Computed values

Compound; Space group; Case; Method; Remark; D(E) averaged from about 0.4 eV below to about 0.4 eV above EF [states/eV per atom]
Sc3AsTe3; P21/m; Sb substituting for As, 1 in 4; r2SCAN; -; 0.154
GeNbPd; P-62m, no. 189; point defect Nb_Ge[0] (next to 3 Nb and 6 Pd), 27-atom cell; r2SCAN; doubtful: the average over energy may be far from the value at the Fermi level itself, and can even change the other way; 0.696
ClGa4La3; I4/mcm, no. 140; -; TM; -; 0.396
Au11PtSr; P-1, no. 2; point defect Pd_Au (next to 11 Au, 1 Pt and 1 Sr), 1 in 22; MS-B86bl; -; 0.314